First-principles data

When FeIr5 [P-62m] is calculated with DFT (r2SCAN), the largest sphere-integrated spin magnetic moment is 3.20 μB.

When La5Au2Bi [I4/mcm] is calculated with DFT (r2SCAN), the magnetic moment is 0.1 μB/atom.